Q: What does r2SCAN give for Al-site Co at the symmetric tilt grain boundary with (101) boundary plane and [010] tilt axis in θ-CuAl<sub>2</sub> (most compressed Al substitutional site, solute coverage 1/0.92 nm⁻²) (remark: not checked against measurements; a lower structure of the clean boundary exists)?
A: The segregation energy relative to a substitutional site in bulk CuAl<sub>2</sub> (negative = favorable segregation) is -0.75 eV.